Computed values

Pd4SbP (space group Cmc21) was studied in r2SCAN, where its formation energy per atom equals -0.47 eV atom⁻¹.

Na4Bi3MnSe8 (space group R-3m) was studied in r2SCAN+rVV10, where its formation energy per atom equals -0.86 eV atom⁻¹.

CeLuCu2O2Te2 (space group P4mm) was studied in r2SCAN, where its formation energy per atom equals -1.95 eV atom⁻¹.

Au9Pd4Sc11 (space group Cmmm) was studied in r2SCAN, where its formation energy per atom equals -0.86 eV atom⁻¹.

Within r2SCAN, AsInNi5 (space group P4/mmm) is found to have a formation energy per atom of -0.17 eV atom⁻¹.

Within r2SCAN, InMg2 (space group P-1) is found to have a formation energy per atom of -0.11 eV atom⁻¹.

Au2O4Zn (space group I41/amd) was studied in r2SCAN, where its formation energy per atom equals -0.52 eV atom⁻¹.

Within r2SCAN, Co3NbTi2 (space group Imma) is found to have a formation energy per atom of -0.30 eV atom⁻¹.

Within r2SCAN+rVV10, RbS2V (space group C2/c) is found to have a formation energy per atom of -1.31 eV atom⁻¹.

Al3PtSc3Si2 (space group P-62m) was studied in r2SCAN, where its formation energy per atom equals -0.93 eV atom⁻¹.

AgCu3Ni4O12 (space group Im-3) was studied in r2SCAN+U, where its formation energy per atom equals -0.64 eV atom⁻¹.

Au3ScZr2 (space group Cmmm) was studied in r2SCAN, where its formation energy per atom equals -0.63 eV atom⁻¹.

Within r2SCAN, Pt2RhZn (space group P4/mmm) is found to have a formation energy per atom of -0.30 eV atom⁻¹.

Ca2PdGe (space group P21/m) was studied in r2SCAN, where its formation energy per atom equals -0.73 eV atom⁻¹.

Within r2SCAN+U+rVV10, Cl6CrIn3 (space group R-3c) is found to have a formation energy per atom of -1.11 eV atom⁻¹.

Within r2SCAN, AgMg6Sc (space group P4/mmm) is found to have a formation energy per atom of -0.05 eV atom⁻¹.

Within r2SCAN, Ag2CeGe2 (space group I4/mmm) is found to have a formation energy per atom of -0.45 eV atom⁻¹.

Y4CuAg2Al (space group R-3m) was studied in r2SCAN, where its formation energy per atom equals -0.32 eV atom⁻¹.

CoF12P2 (space group P-1) was studied in r2SCAN+U+rVV10, where its formation energy per atom equals -2.69 eV atom⁻¹.

Within r2SCAN, C2TcU (space group Pnma) is found to have a formation energy per atom of -0.27 eV atom⁻¹.

Within r2SCAN+rVV10, Ca6P3O (space group Cmc21) is found to have a formation energy per atom of -1.58 eV atom⁻¹.

Within r2SCAN, Al2Ge2O7 (space group C2/m) is found to have a formation energy per atom of -2.38 eV atom⁻¹.

FeMnPd3 (space group C2/m) was studied in r2SCAN, where its formation energy per atom equals -0.28 eV atom⁻¹.

Within r2SCAN+rVV10, Br4CsInK2 (space group P2/m) is found to have a formation energy per atom of -1.65 eV atom⁻¹.

B4Ca5Ni15 (space group P63/mmc) was studied in r2SCAN, where its formation energy per atom equals -0.30 eV atom⁻¹.

TeY2Zn (space group R-3m) was studied in r2SCAN+rVV10, where its formation energy per atom equals -0.91 eV atom⁻¹.

Within r2SCAN+U, Ni2O3Sb (space group P-1) is found to have a formation energy per atom of -0.94 eV atom⁻¹.

Within r2SCAN, GaGe2LaPd (space group I-4m2) is found to have a formation energy per atom of -0.69 eV atom⁻¹.

As2Cu2LiY (space group P-3m1) was studied in r2SCAN, where its formation energy per atom equals -0.82 eV atom⁻¹.

Within r2SCAN, Au13Si2 (space group P-1) is found to have a formation energy per atom of 0.05 eV atom⁻¹.

Ba3InCmS6 (space group R-3c) was studied in r2SCAN+rVV10, where its formation energy per atom equals -2.11 eV atom⁻¹.

Within r2SCAN, Al2CuNiRh4 (space group P4/mmm) is found to have a formation energy per atom of -0.58 eV atom⁻¹.